Computed values

BeB2C2 (No. 59) was studied in HSE06, where its magnetic moment per atom equals 0.00 Bohr magnetons per atom.
BaTaO3 (No. 221) was studied in r2SCAN, where its V/N equals 13.7 Å3/atom.
RuW7S16 (No. 38) was studied in HSE06+D3, where its volumetric mass density equals 7.82 g cm⁻³ and its formation energy with respect to competing phases equals 113 meV per atom.
ullmannite-type PdSbTe (100) was studied in RPA, on RPBE's structures, where its RPA adsorption energy of H equals 0.27 eV.
CdSO3 (P21/c) was studied in r2SCAN, where its volumetric mass density equals 4.61 g cm⁻³, its formation energy with respect to competing phases equals 106 meV per atom and its cohesive energy per atom equals 3.86 eV per atom.
RbBa2Sb5 (No. 36) was studied in r²SCAN+rVV10, where its theoretical band gap equals 0.37 eV.
Rb2SrBr4 (101) (No. 55) was studied in r²SCAN+rVV10, where its surface energy σ equals 0.29 J/m^2.
DyRhGa5 (No. 123) was studied in r2SCAN, where its shear modulus equals 54 GPa and its elastic modulus (E) equals 136 GPa.
In8Al24SbP31 (No. 160) was studied in r²SCANh, where its magnetic moment per atom equals 0.00 Bohr magnetons per atom.
Within r2SCAN, Sc3RhO6 (No. 148) is found to have a high-frequency dielectric constant ε∞ (r2SCAN) of 5.07.
Within band alignment in G0W0 (on r²SCAN's bands), the (010) surface of Sb3AsS6 (Pmc21) (remark: a learned potential puts a cut that couldn't be used 0.07 J/m² lower) is found to have a G₀W₀ ionisation potential (IP) of 7.03 eV and an electron affinity χ of the lowest-energy surface from G_0W_0 of 5.54 eV.
GdYPt (Pnma) was studied in r²SCAN+rVV10, where its formation energy equals -0.94 eV per atom.
The (0001) surface of Zr2AsTe2 (R-3m) was studied in LDA, where its vacuum work function equals 5.15 eV.
Within r²SCAN+rVV10, HoGa3 (No. 194) (remark: 4f moments left out) is found to have a magnetic moment per atom of 0.00 Bohr magnetons per atom.
Co5Ga (No. 12) was studied in r2SCAN, where its volumetric mass density equals 8.94 g cm⁻³, its cohesive energy per atom equals 4.41 eV per atom and its N(EF) equals 0.70 per eV per atom.
The (001) surface of AgCuZnSiTe4 (I-4) was studied in r2SCAN (remark: may be polar), where its surface energy σ equals 0.82 J/m^2.
Within r2SCAN, interstitial F in Ni3Cu (I4/mmm) is found to have an Eb of one added F atom of -0.96 eV, a lattice volume expansion due to a single fluorine interstitial of 16.0 Å^3 and a difference in total cell magnetic moment (with minus without one interstitial F atom) of 0.88 Bohr magnetons.
Mg2CdS3 (No. 43) was studied in HSE06, where its theoretical minimum direct band gap equals 3.59 eV and its theoretical electronic band gap Eg with SOC included equals 3.57 eV.
Within HSE06 (on a learned potential's structures, which DFT didn't relax again where its forces were small, with any size correction from that potential's own relaxations, and in HSE06's lattice), Li4TaNb3O12 (R3) is found to have a lowest barrier to long-range interstitial Cu migration with the HSE06 hybrid functional of 1.227 eV.
Within r2SCAN, LiNbO3-type ZnGeO3 (R3c) is found to have a shear modulus of 115 GPa and an elastic modulus (E) of 295 GPa.
Within r2SCAN, NbMnSi (11-21) (No. 189) is found to have a r2SCAN molecular adsorption energy of H2 of -0.62 eV.
Within r²SCAN, harmonic, PrPt4In (No. 216) (element: In) is found to have a r2SCAN frequency of the lowest optical mode at Γ (negative values denote imaginary frequencies) of 3 cm-1, a highest Γ-point phonon frequency without LO-TO splitting (r2SCAN) of 222 cm-1, a lowest wavenumber of the cell-doubling phonons calculated with r2SCAN (negative if imaginary) of -17 cm-1, a frequency of the leading phonon instability in r²SCAN (negative, 0 if no mode is unstable) of -17 cm-1 and a maximum phonon energy ħω_max (r²SCAN) of 222 cm-1.
Y2HfCu4Ge4 (No. 71) was studied in r2SCAN, where its B0 equals 119 GPa.
Within r2SCAN, Ta5Rh (No. 12) is found to have a V/N of 17.2 Å3/atom.